Crystal & Space group & Case & Functional & Remark & Result \\
\hline
BaLaBiO$_4$ & Imma & - & DFT (r2SCAN) & has imaginary modes & most imaginary phonon frequency -180 cm-1; highest phonon frequency 495 cm-1 \\
TiOBr & Pmmn & calculated at 600 K & r²SCAN+U+rVV10 & - & median speed (heat carriers along the worst direction) 1.5 km/s; median lifetime (heat carriers along the worst direction) 30 ps \\
Zn$_3$Al$_2$Te$_6$ & R3 & - & r²SCAN and r²SCAN+rVV10 & - & static permittivity 10 \\
RbCo$_2$Se$_3$ & Cmcm & - & DFT (r2SCAN) & - & mean phonon frequency (Rb) 58 cm-1; mean phonon frequency (Co) 192 cm-1; mean phonon frequency (Se) 133 cm-1 \\
BaPr$_2$CoS$_5$ & I4/mcm & calculated at 300 K & DFT (r2SCAN) & - & frequency below which heat is carried in 100 nm grains (50%) 50 cm-1; frequency below which heat is carried in 100 nm grains (90%) 154 cm-1 \\
RbMnP & P4/nmm & at 600 K & r²SCAN+rVV10 & - & lattice thermal conductivity (a) 3.6 W/(m K); lattice thermal conductivity (b) 3.6 W/(m K); lattice thermal conductivity (c) 0.83 W/(m K) \\
BaIn$_2$O$_4$ & Pnma & calculated at 600 K & DFT (r2SCAN) & - & frequency below which heat is carried (50%) 64 cm-1; frequency below which heat is carried (90%) 154 cm-1 \\
BaAg$_2$SnSe$_2$S$_2$ & C2 & p-type conduction & r²SCAN+SOC & The undoped crystal's own electrons and holes change the coefficient by 10 μV/K or more up to 10¹⁸ per cm³ at 900 K, and the second set's often at heavier doping and lower temperature too. Those values hang on the gap, and on giving electrons and holes the same relaxation time. r2SCAN usually makes a gap too narrow. HSE06 gives these bands a gap of 1.14 eV & highest power factor over relaxation time (300 K) 2.9 ×10¹⁰ W/(m K² s); highest power factor over relaxation time (600 K) 8.0 ×10¹⁰ W/(m K² s); highest power factor over relaxation time (900 K) 14 ×10¹⁰ W/(m K² s) \\
RbScO2 & R-3m & at 300 K & DFT (r2SCAN) & - & lattice thermal conductivity within one 100 nm grain (a) 7.5 W/(m K); lattice thermal conductivity within one 100 nm grain (b) 7.5 W/(m K); lattice thermal conductivity within one 100 nm grain (c) 3.4 W/(m K) \\
Mg$_2$TeSe & Cm & - & r²SCAN+rVV10 & - & highest phonon frequency 322 cm-1; highest longitudinal phonon frequency at gamma 322 cm-1; mean phonon frequency 176 cm-1; Debye temperature of the mean phonon frequency 337 K; widest phonon gap 79 cm-1; zero point energy 32.7 meV/atom \\
BaRh3Ga2 & P6/mmm & - & DFT (r2SCAN) & - & superconducting temperature at other mu star (0.10) 0.30 K; superconducting temperature at other mu star (0.16) 0.00 K \\
HfTiN$_2$ & P4/mmm & - & DFT (r2SCAN) & - & thermal pressure at 300 K (a) 6.2 MPa/K; thermal pressure at 300 K (b) 6.2 MPa/K; thermal pressure at 300 K (c) 5.0 MPa/K \\
Ca$_2$Pt$_2$Ga & C2/c & - & DFT (r2SCAN) & - & highest phonon frequency 241 cm-1; mean phonon frequency 136 cm-1; Debye temperature of the mean phonon frequency 261 K; widest phonon gap 0 cm-1; zero point energy 25.3 meV/atom; isochoric specific heat at 298 K 0.222 J/(g K) \\
K$_2$Al$_2$O$_3$F$_2$ & C2/m & - & DFT (r2SCAN) & has imaginary modes & most imaginary phonon frequency -32 cm-1; highest phonon frequency 1022 cm-1; highest longitudinal phonon frequency at gamma 1022 cm-1 \\
Zn$_5$Te$_4$Se & P3m1 & - & r²SCAN+SOC & The undoped crystal's own electrons and holes change the coefficient by 10 μV/K or more up to 10¹⁸ per cm³ at 900 K, and the second set's often at heavier doping and lower temperature too. Those values hang on the gap, and on giving electrons and holes the same relaxation time. r2SCAN usually makes a gap too narrow. HSE06 gives these bands a gap of 1.22 eV & undoped Seebeck coefficient with scattering by density of states (600 K) -487 μV/K; undoped Seebeck coefficient with scattering by density of states (900 K) -398 μV/K \\
ScRuSbO6 & P42nm & - & r²SCAN and HSE06 & - & electronic permittivity 5.19; ionic permittivity 12.6; refractive index 2.28; birefringence 0.167; reflectance below the gap 0.152; electronic polarisability 14.3 Å³ per formula unit \\